DFT results

amorphous Ga-Zn oxide (Ga:Zn = 1:1), Ga atom (bonded to 4 O; 3.35 Å from the defect) at an O vacancy (charge +2; the missing O was bonded to 2 Ga and 1 Zn; nearest metals Ga at 1.8 Å, Zn at 2.5 Å, Ga at 2.6 Å, Ga at 2.7 Å and Ga at 3.4 Å) by r2SCAN meta-GGA (remark: such values missed their lab check; a learned potential made the glass; includes a lasting rearrangement of the glass; the sign means little, as η is near 1) => gallium-71 quadrupolar coupling C_Q -18.4 MHz, EFG asymmetry parameter η 0.96
a-Ga-Zn-O (cation ratio Ga:Zn = 5:1), Ga atom (bonded to 6 O at 1.92 to 2.01 Å), pristine, quenched model 4 by r2SCAN meta-GGA (remark: such values missed their lab check; a learned potential made the glass) => gallium-71 quadrupolar coupling C_Q 2.6 MHz, EFG asymmetry parameter η 0.86
amorphous indium gallium zinc oxide with an atomic ratio of In:Ga:Zn = 1:4:1, Ga atom (bonded to 4 O at 1.83 to 1.88 Å), pristine, quenched model 8 by r2SCAN meta-GGA (remark: such values missed their lab check; a learned potential made the glass) => gallium-71 quadrupolar coupling C_Q -16.5 MHz, EFG asymmetry parameter η 0.28
a-In-Ga-O (cation ratio In:Ga = 1:1), Ga atom (neighbours O at 1.92, 1.94 and 2.05 Å; H at 1.70 Å; nearest metal Ga at 2.54 Å; 1.7 Å from the defect) at an O vacancy holding one H (charge -1; as H on metal; the missing O was bonded to 2 In and 2 Ga; nearest metals Ga at 1.9 Å, In at 2.1 Å, In at 2.2 Å, Ga at 2.3 Å and Ga at 3.6 Å) by LAK on r²SCAN geometries (remark: such values missed their lab check; a learned potential made the glass; metals trap two of the electrons, and in HSE06 such forms are almost never as stable as charge +1) => gallium-71 quadrupolar coupling C_Q 19.1 MHz, EFG asymmetry parameter η 0.83
amorphous Ga-Zn oxide (Ga:Zn = 2:1), Ga atom (bonded to 5 O at 1.87 to 2.08 Å), defect-free, quenched sample 5 by HSE06 on r²SCAN geometries (remark: such values missed their lab check; a learned potential made the glass) => gallium-71 quadrupolar coupling C_Q -20.3 MHz
a-Ga2O3, Ga atom (bonded to 4 O; 3.68 Å from the defect) at an O vacancy (charge +2; the missing O was bonded to 3 Ga; nearest metals Ga at 2.3 Å, Ga at 2.3 Å, Ga at 2.5 Å, Ga at 3.1 Å and Ga at 3.1 Å) by HSE06 on r²SCAN geometries (remark: such values missed their lab check; a learned potential made the glass) => gallium-71 quadrupolar coupling C_Q -18.1 MHz
amorphous indium gallium zinc oxide with an atomic ratio of In:Ga:Zn = 3:1:1, Ga atom (bonded to 5 O; 3.47 Å from the defect) at interstitial H (charge -1; as a hydroxyl; nearest metals Zn at 2.3 Å, In at 2.4 Å, In at 2.5 Å, In at 3.0 Å and In at 3.2 Å) by HSE06 on r²SCAN geometries (remark: such values missed their lab check; a learned potential made the glass; it may ionize in a larger cell; metals trap two of the electrons, and in HSE06 such forms are almost never as stable as charge +1) => gallium-71 quadrupolar coupling C_Q 21.6 MHz
a-In-Ga-O (cation ratio In:Ga = 1:5), Ga atom (bonded to 4 O at 1.83 to 1.94 Å), pristine, quenched model 5 by r2SCAN meta-GGA (remark: such values missed their lab check; a learned potential made the glass) => gallium-71 quadrupolar coupling C_Q 19.6 MHz, EFG asymmetry parameter η 0.83
a-In-Ga-O (cation ratio In:Ga = 1:2), Ga atom (bonded to 5 O at 1.89 to 2.10 Å), pristine, quenched model 8 by r2SCAN meta-GGA (remark: such values missed their lab check; a learned potential made the glass) => gallium-71 quadrupolar coupling C_Q 21.9 MHz, EFG asymmetry parameter η 0.83
amorphous indium gallium zinc oxide with an atomic ratio of In:Ga:Zn = 4:1:1, Ga atom (bonded to 4 O; 3.85 Å from the defect) at an O vacancy (charge +2; the missing O was bonded to 2 In and 1 Ga; nearest metals In at 2.5 Å, Ga at 2.6 Å, In at 2.6 Å, In at 3.2 Å and In at 3.5 Å) by HSE06 on r²SCAN geometries (remark: such values missed their lab check; a learned potential made the glass) => gallium-71 quadrupolar coupling C_Q 16.0 MHz
amorphous indium gallium zinc oxide with an atomic ratio of In:Ga:Zn = 1:1:4, Ga atom (bonded to 5 O at 1.87 to 2.15 Å), pristine, quenched model 6 by HSE06 on r²SCAN geometries (remark: such values missed their lab check; a learned potential made the glass) => gallium-71 quadrupolar coupling C_Q 12.1 MHz
amorphous indium gallium zinc oxide with an atomic ratio of In:Ga:Zn = 2:3:1, Ga atom (bonded to 4 O; to 5 O without the defect; 2.45 Å from the defect) at an O vacancy holding one H (charge +1; as H on metal; the missing O was bonded to 1 In, 1 Ga and 1 Zn; nearest metals In at 1.7 Å, Zn at 2.1 Å, Ga at 2.4 Å, In at 3.2 Å and In at 3.4 Å) by HSE06 on r²SCAN geometries (remark: such values missed their lab check; a learned potential made the glass; includes a lasting rearrangement of the glass) => gallium-71 quadrupolar coupling C_Q 14.1 MHz
amorphous indium gallium zinc oxide with an atomic ratio of In:Ga:Zn = 1:3:2, Ga atom (bonded to 4 O at 1.83 to 1.89 Å) (the higher in coupling of 2 such), pristine, quenched model 8 by r2SCAN meta-GGA (remark: such values missed their lab check; a learned potential made the glass) => gallium-71 quadrupolar coupling C_Q 13.3 MHz, EFG asymmetry parameter η 0.11
amorphous indium gallium zinc oxide with an atomic ratio of In:Ga:Zn = 1:2:1, Ga atom (with a share of the trapped electrons; neighbours O at 1.84, 1.85 and 2.04 Å; nearest metal In at 2.71 Å; 2.52 Å from the defect) at interstitial H (charge -1; as a hydroxyl; nearest metals Ga at 2.4 Å, Ga at 2.5 Å, In at 3.1 Å, Ga at 3.3 Å and Ga at 3.3 Å) by LAK on r²SCAN geometries (remark: such values missed their lab check; a learned potential made the glass; metals trap two of the electrons, and in HSE06 such forms are almost never as stable as charge +1; includes a lasting rearrangement of the glass) => gallium-71 quadrupolar coupling C_Q 28.3 MHz, EFG asymmetry parameter η 0.60
a-Ga-Zn-O (cation ratio Ga:Zn = 1:5), Ga atom (bonded to 4 O at 1.81 to 1.87 Å) (the highest in coupling of 3 such), pristine, quenched model 6 by r2SCAN meta-GGA (remark: such values missed their lab check; a learned potential made the glass) => gallium-71 quadrupolar coupling C_Q 17.2 MHz, EFG asymmetry parameter η 0.74
a-Ga-Zn-O (cation ratio Ga:Zn = 1:2), Ga atom (bonded to 4 O; 3.39 Å from the defect) at an O vacancy (charge 0; the missing O was bonded to 1 Ga and 3 Zn; nearest metals Ga at 1.4 Å, Zn at 2.0 Å, Zn at 2.4 Å, Zn at 2.5 Å and Ga at 3.4 Å) by r2SCAN meta-GGA (remark: such values missed their lab check; a learned potential made the glass; includes a lasting rearrangement of the glass) => gallium-71 quadrupolar coupling C_Q 8.1 MHz, EFG asymmetry parameter η 0.74
amorphous InGaZnO4 (cooled at 3 K/ps), Ga atom (bonded to 4 O; 3.83 Å from the defect) at an O vacancy with one H 2.9 Å away (charge -1; as H on metal; the missing O was bonded to 3 In; the metals nearest to the vacant site are In at 1.9 Å, In at 1.9 Å, In at 2.0 Å, Zn at 2.9 Å and Ga at 3.5 Å) by HSE06 on r²SCAN geometries (remark: such values missed their lab check; a learned potential made the glass; metals trap two of the electrons, and in HSE06 such forms are almost never as stable as charge +1; includes a lasting rearrangement of the glass) => gallium-71 quadrupolar coupling C_Q -18.5 MHz
amorphous indium gallium zinc oxide with an atomic ratio of In:Ga:Zn = 2:1:3, Ga atom (bonded to 4 O; 2.96 Å from the defect) at interstitial H (charge -1; as H on metal; nearest metals Zn at 1.6 Å, Zn at 1.7 Å, Zn at 2.8 Å, Zn at 2.8 Å and Ga at 3.0 Å) by LAK on r²SCAN geometries (remark: such values missed their lab check; a learned potential made the glass; usually not the lowest form at this charge) => gallium-71 quadrupolar coupling C_Q 18.5 MHz